Simulation summary

| formula | symmetry | functional | remark | net magnetic moment μ [μ_B/atom] |
|---|---|---|---|---|
| Sc3Ni2Zn9 | Immm, orthorhombic | r2SCAN | - | 0.00 |
| KSeO2F | P21/m | r2SCAN+rVV10 | - | 0.00 |
| La4Mg | I4/mmm, tetragonal | r2SCAN | - | 0.13 |
| CaHfBr6 | P-31m | r2SCAN | - | 0.00 |
| orthorhombic Ca2Si | - | r2SCAN | - | 0.00 |
| Y2BC2 | I4/mmm, tetragonal | r2SCAN | - | 0.00 |
| Ca3Al2O6 | I4/mmm, tetragonal | HSE06 | - | 0.00 |
| Pr5GeSi2 | I4/mcm | r2SCAN | 4f moments left out | 0.12 |
| Hf5ZnSb2 | I4/mcm, tetragonal | r2SCAN | - | 0.00 |
| Ga2SnO4F2 | Pnma, orthorhombic | HSE06 | - | 0.00 |
| Ra3WO6 | Fm-3m, cubic | r2SCAN | - | 0.00 |
| Ca2VN3 | C2/c | r2SCAN | - | 0.00 |
| SrNb2O4 | Pbcm, orthorhombic | r2SCAN | - | 0.00 |
| Mg3ZnSe4 | P-43m | r2SCAN | - | 0.00 |
| MgCr2S4 | Fd-3m | r2SCAN | - | 0.86 |
| Y3Ni4B4C3 | I4/mmm | r2SCAN | - | 0.00 |
| Cu2NiTeO6 | I212121, orthorhombic | r2SCAN+U | - | 0.10 |
| ZnCr5Se8 | F-43m, cubic | r2SCAN | - | 1.14 |
| Cs2InAlF6 | Fm-3m | HSE06 | - | 0.00 |
| Ca2B6O11 | P21/c | r2SCAN | - | 0.00 |
| HoCd3Pb | Imma, orthorhombic | r2SCAN | 4f moments left out | 0.00 |
| Y2InSn3 | Amm2, orthorhombic | r2SCAN | - | 0.00 |
| 2H-BaCoO3 | P63/mmc | r2SCAN | the magnetic order is undecided | 0.20 |
| Sm2NiPtO6 | P21/c | r2SCAN+U | 4f moments left out; the magnetic order is undecided | 0.00 |
| AsTe | Fm-3m, cubic | r2SCAN+rVV10 | - | 0.00 |
| TmZr2Pb | Cmcm, orthorhombic | r2SCAN | 4f moments left out | 0.00 |
| La2Ni4ZnGe3 | P4mm, tetragonal | r2SCAN | the magnetic order is undecided | 0.10 |
| stannite Cu2CdSnS4 | - | r2SCAN+rVV10 | - | 0.00 |
| Sr5Nb4O15 | P-3c1, trigonal | r2SCAN | - | 0.00 |
| ErRh2B2C | I4/mmm | PBEsol | 4f moments left out | 0.00 |
| AcIrI | P4/nmm | rev-vdW-DF2 | - | 0.00 |
| Gd3AlO | Pm-3m, cubic | r2SCAN | - | 0.00 |